With transition-state theory on optB88-vdW//r²SCAN+rVV10 (no better than guessing on published processes), we obtain for the initial uptake of bis(2,4-dimethylpentadienyl)ruthenium with no inhibitor on amorphous Si3N4 with NH2 and NH site densities of 4.3 and 4.3 nm⁻², respectively, vs. amorphous SiO2 with an OH site density of 4.1 nm⁻² (under 10 Pa of precursor) (remark: r2SCAN+rVV10 missed its lab check on sticking probabilities; first steps on ideal surfaces, not a film's selectivity; one patch of a glass that a learned potential made; the limits are for a further step that takes 1 s or no time; the slab has a lower form; this approach missed its lab check on selectivity; uptake on Si3N4 may be too high; uptake on SiO2 is rough) a lower limit of lg(r_Si3N4/r_SiO2) at 150 °C of -6.8 and an upper bound of the log10 uptake-rate ratio of Si3N4 to SiO2 at 150 °C of -0.8.